Calculated properties

The reaction Y* + ZrCl4(g) → [1 Zr in Y's place, with 1 Cl adsorbed]* + YCl3(g) at a top Y atom (originally bonded to 5 O) on bare bixbyite Y2O3(111) (1.94 nm² cell) was studied in RPBE//r2SCAN+rVV10 (remark: not checked against measurements), where its conversion-step reaction energy (negative = exothermic) equals -1.56 eV.
Within rev-vdW-DF2//r2SCAN+rVV10, the reaction Hf* + 2 AlCl3(g) → [2 Al in Hf's place, with 2 Cl adsorbed]* + HfCl4(g) at a top Hf atom (originally bonded to 5 O) on amorphous HfO₂ at zero adsorbate coverage (1.19 nm² surface cell) (remark: not checked against measurements; one patch of a glass that a learned potential made; the new atom lies far from the old one's site) is found to have a conversion-step reaction energy (negative = exothermic) of -3.52 eV.
Within r2SCAN+rVV10, the reaction Al* + NbCl5(g) → [1 Nb in Al's place, with 2 Cl adsorbed]* + AlCl3(g) at a top Al atom (originally bonded to 3 O) on amorphous Al₂O₃ at zero adsorbate coverage (1.11 nm² surface cell) (remark: not checked against measurements; one patch of a glass that a learned potential made) is found to have a conversion-step reaction energy (negative = exothermic) of -1.72 eV.
Within ωB97M-V//r2SCAN+rVV10, the reaction Zn* + Al(C2H5)3(g) → [1 Al in Zn's place, with 1 C2H5 adsorbed]* + Zn(C2H5)2(g) at a top Zn atom (originally bonded to 3 O) on bare wurtzite ZnO(10-10) (1.34 nm² cell) (remark: not checked against measurements) is found to have a conversion-step reaction energy (negative = exothermic) of -2.93 eV.
Within r2SCAN+rVV10, the reaction In* + SiBr4(g) → [1 Si in In's place, with 1 Br adsorbed]* + InBr3(g) at a top In atom (originally bonded to 5 O) on clean bixbyite In₂O₃(111) (1.78 nm² surface cell) (remark: not checked against measurements) is found to have a conversion-step reaction energy (negative = exothermic) of -2.93 eV.
Within rev-vdW-DF2//r2SCAN+rVV10, the reaction Ga* + BF3(g) → [1 B in Ga's place]* + GaF3(g) at a top Ga atom (originally bonded to 3 O) on unmodified β-Ga₂O₃(010) surface (1.37 nm² surface cell) (remark: not checked against measurements; the surface is metastable, as it has a lower form) is found to have a conversion-step reaction energy (negative = exothermic) of 0.50 eV.
Within ωB97M-V//r2SCAN+rVV10, the reaction Ti* + SiF4(g) → [1 Si in Ti's place]* + TiF4(g) at a top Ti atom (originally bonded to 5 O) on uncovered (110) surface of TiO₂ in the rutile structure (1.15 nm² surface cell) (remark: not checked against measurements; sensitive to the slab's thickness) is found to have a conversion-step reaction energy (negative = exothermic) of 1.12 eV.
Within rev-vdW-DF2//r2SCAN+rVV10, the reaction Mg* + ZrCl4(g) → [1 Zr in Mg's place, with 2 Cl adsorbed]* + MgCl2(g) at a top Mg atom (originally bonded to 5 O) on pristine MgO(100) surface (1.41 nm² surface cell) (remark: not checked against measurements) is found to have a conversion-step reaction energy (negative = exothermic) of -0.92 eV.